Relaxed structures from a DFT study of the aqueous cleavage of the Ge-Si bond of Ge(SiH3)(OH)2-SiH3 (a cluster model of SiGe) by HF; no further explicit waters

They can include metastable forms and fragments. Learned potentials proposed many of the starting structures.

The reactants' complex (1 F, 1 Ge, 9 H, 2 O and 2 Si atoms, singlet), relaxed in B3LYP-D4 in a continuum of water:
15
pbc="F F F"
O -0.689 -1.241 0.869
Ge 0.122 0.287 0.196
O -0.602 1.663 1.145
Si -0.606 0.316 -2.096
Si 2.427 0.273 0.877
F -3.002 -1.899 0.367
H -0.466 -1.427 1.796
H -1.514 1.864 0.878
H -2.085 0.423 -2.127
H 0.009 1.488 -2.763
H -0.164 -0.938 -2.752
H 3.055 1.544 0.44
H 2.483 0.151 2.355
H 3.105 -0.88 0.238
H -2.071 -1.624 0.577

The products' complex (1 F, 1 Ge, 9 H, 2 O and 2 Si atoms, singlet), relaxed in B3LYP-D4 in a continuum of water:
15
pbc="F F F"
O 1.092 2.977 0.854
Ge 0.31 1.473 0.297
O -0.661 2.139 -1.044
Si -0.73 0.008 1.89
Si 0.16 -2.151 -1.643
F 1.633 0.591 -0.543
H 1.538 2.874 1.711
H -1.206 1.46 -1.475
H -1.666 -0.852 1.133
H 0.349 -0.774 2.531
H -1.439 0.872 2.859
H -0.599 -3.355 -2.067
H -0.715 -0.959 -1.761
H 0.582 -2.315 -0.231
H 1.352 -1.989 -2.51
